{"compound": "methylated amorphous SiO2 (a model of SiOCH), with 2.8 Si-CH3 and 1.4 OH per nm², carrying the product of Ru(chd)(CO)3 → Ru(chd)(CO)2* + CO", "system": "reaction Ru(chd)(CO)2* + H2 → RuH(CO)2(chd·H)* (and then RuC8H10O2 leaves to the gas), 1.45 nm² cell, gas at 10 Pa", "method": "transition-state theory on optB88-vdW//r2SCAN+rVV10", "remark": "not checked against measurements; an upper limit; one patch of a glass that a learned potential made; the slab may have a lower form", "log10 of the net rate per site in s⁻¹ at 150 °C, ignoring competing reactions": -2.5, "log10 of the net rate per site in s⁻¹ at 250 °C, ignoring competing reactions": -1.5, "log10 of the net rate per site in s⁻¹ at 350 °C, ignoring competing reactions": -0.9, "log10 of the net rate per site in s⁻¹ at 450 °C, ignoring competing reactions": -0.4}